Simulation summary

clean Si(001)-(2×1) surface, band of the Si-H stretch of SiH bonded to three Si (one mode per cell) at the reacting site after the step SiHCl3(g) → SiCl3* + H* (at the two atoms of one dimer (bare Si and bare Si)), 2.4 nm² surface cell by PBEsol (remark: the product may have lower forms) => d_avg of the bonds involved in the stretching mode 1.507 Å
α-cristobalite SiO2(101) with 4.9 single silanols per nm², band of the Mo-O stretch of O bonded to Mo and Si (mixed with the Si-O stretch of O bonded to Mo and Si; one mode per cell) at the reacting site after the step O-MoCl4* + NH3 → O-MoCl3(NH2)* + HCl (earlier: MoCl5 binds at O-H and loses Cl as HCl), 1.6 nm² cell by PBEsol (remark: the product may have lower forms) => d_avg of the bonds involved in the stretching mode 1.801 Å
hydroxylated (-111) face of monoclinic-phase HfO2 with singly coordinated OH at 2.3 nm⁻² and bridging OH at 2.3 nm⁻², band of the W-O stretch of O bonded to W (mixed with the bend of OH bonded to two Hf; one mode per cell) at the reacting site after the step O-H* + WF6 → O-WF5* + HF, 1.3 nm² surface cell by rev-vdW-DF2 (remark: the product may have lower forms) => d_avg of the bonds involved in the stretching mode 1.719 Å
β-Si3N4(0001) covered with NH2 (6.0 nm⁻²) and NH (6.0 nm⁻²), band of the symmetric N-H stretch of weakly hydrogen-bonded NH2 bonded to Hf and Si (one mode per cell) at the reacting site after the step N-H* + Hf(OMe)4 → N-Hf(OMe)3* + MeOH, 1.5 nm² surface cell by r2SCAN+rVV10 (remark: the product may have lower forms) => d_avg of the bonds involved in the stretching mode 1.013 Å, Cartesian interatomic force constant along the bond 41.3 eV/Å², hydrogen-bonded H···N separation 2.30 Å
bare AlN(10-10), band of the antisymmetric C-H stretch of CH3 bonded to Si (the lower in wavenumber of 2 such; 2 modes per cell) at the reacting site after the step SiMe3(NMe2) → SiMe3* + NMe2*, 0.9 nm² surface cell by rev-vdW-DF2 (remark: the product may have lower forms) => d_avg of the bonds involved in the stretching mode 1.102 Å
H-passivated Ge(100)-2×1 surface made up of H–Ge–Ge–H dimers, band of the Mo-Cl stretch of Cl bonded to Mo (mixed with the skeletal bend at Mo bonded to Cl, Ge and two O; one mode per cell) at the reacting site after the step Ge-H* + MoO2Cl2 → Ge-MoO2Cl* + HCl, 1.3 nm² surface cell by r2SCAN+rVV10 (remark: the product may have lower forms) => d_avg of the bonds involved in the stretching mode 2.267 Å, Cartesian interatomic force constant along the bond 15.3 eV/Å², share of the assigned vibration in the band 77 %
hydroxyl-terminated α-Al2O3(0001) (15.3 μ-OH/nm²), band of the Mo-O stretch of O bonded to Al and Mo (mixed with the bend of OH bonded to Mo; one mode per cell) at the reacting site after the step O-MoF5* + H2O → O-MoF4(OH)* + HF (earlier: MoF6 binds at O-H and loses F as HF), 1.4 nm² surface cell by PBEsol (remark: the product may have lower forms) => d_avg of the bonds involved in the stretching mode 1.754 Å